Simulation summary

crystal; system; functional; remark; result
amorphous SiO2 with 1.4 free OH per nm²; "etch step (*O)SiF3 + HF(g) + NH3(g) → *OH + NH3(g) + SiF4(g) (HF breaking the last Si-O back bond, with NH3 as the proton's relay; once the site has reacted with 2 HF), at the Si that starts bonded to F at 1.56, F at 1.57, F at 1.58 and O at 1.59 Å, whose 1.59 Å bond breaks, 1.45 nm² cell"; HSE06-D3(BJ)//r²SCAN+rVV10; "one patch of a glass that a learned potential made; one site of one small amorphous model; the saddle covers only a later part of the step; the surface is metastable, as it has a lower form"; computed band gap of the thin slab at the transition state, including surface states 6.83 eV
Ge(110), with one H on each top Ge atom; etch step Br2(g) → Br (on a further Ge) + Br (on the site's own Ge), with the surface's Ge-Ge and Ge-Ge parted, and Ge-H formed (the first reaction of Br2 near the Ge-Ge chain bond of (*Ge)(*GeH)2GeH), 1.36 nm² cell; HSE06-D3(BJ)//r²SCAN+rVV10; its k-points omit Γ, so the gap may be too wide; "computed pre-reaction bandgap of the thin slab with surface states 2.47 eV; vacuum-aligned HOMO level of the starting slab -5.14 eV; position of the slab's lowest empty level prior to reaction, with the vacuum level set to zero -2.67 eV; computed band gap of the thin slab at the transition state, including surface states 1.60 eV; computed Eg of the thin slab with adsorbed products, surface states included 1.62 eV"
Si(110) surface with each topmost Si atom bonded to one H atom; etch step (*Si)(*SiH)2Si• + FNO(g) → (*Si)(*SiH)2SiF + NO(g) (the dangling bond taking F from FNO), 1.25 nm² cell; HSE06-D3(BJ)//r²SCAN+rVV10; "its k-points omit Γ, so the gap may be too wide; other bonds change too"; computed band gap of the thin slab at the transition state, including surface states 2.07 eV
NH2/NH-terminated β-Si3N4(0001) (6.0 and 6.0 nm⁻², respectively); "reaction Si-N-H* + BCl3 → Si-N-BCl2* + HCl (next cycle's ligand exchange; following N-H* + SiCl4 → N-SiCl3* + HCl and then N-SiCl3* + NH3 → N-SiCl2(NH2)* + HCl and then N-SiCl2(NH2)* + NH3 → N-SiCl(NH2)2* + HCl and then N-SiCl(NH2)2* + NH3 → N-Si(NH2)3* + HCl; the grafted Si is bonded to one NH of the surface), 1.50 nm² cell"; HSE06-D3(BJ)//r²SCAN+rVV10; -; "computed pre-reaction bandgap of the thin slab with surface states included 4.11 eV; vacuum-referenced highest occupied level of the unreacted slab -4.95 eV; slab ε_LUMO referenced to the vacuum level (before reaction) -0.84 eV; computed electronic gap of the thin slab model with its surface states following the reaction and release of any volatile product 4.40 eV; slab HOMO energy vs. vacuum after reaction (any gas-phase product removed) -5.62 eV; energy of the slab's lowest unoccupied state relative to the vacuum level after reaction and removal of any gas-phase product -1.22 eV"
amorphous Si2N2O with NH2, OH and NH surface densities of 1.7, 3.4 and 3.4 nm⁻², respectively; etch step (*N)(*O)2SiF + HF(g) + H2O(g) → (*O)2SiF2 + *NH + H2O(g) (HF breaking the Si-N back bond, with H2O as the proton's relay), at the Si that starts bonded to F at 1.59, O at 1.62, O at 1.62 and N at 1.70 Å, whose 1.70 Å bond breaks, 1.18 nm² cell; HSE06-D3(BJ)//r²SCAN+rVV10; "one patch of a glass that a learned potential made; one site of one small amorphous model; the surface is metastable, as it has a lower form"; "computed pre-reaction bandgap of the thin slab with surface states 5.28 eV; vacuum-aligned HOMO level of the starting slab -6.67 eV; position of the slab's lowest empty level prior to reaction, with the vacuum level set to zero -1.39 eV"